Simulation summary

1. InPd5Se (P4/mmm), structure optimized with r2SCAN: r²SCAN v_F (Fermi-surface average) 4.43 ×10⁵ m/s
2. BaPtSn3 (I4mm), r2SCAN structure: r²SCAN v_F (Fermi-surface average) 7.91 ×10⁵ m/s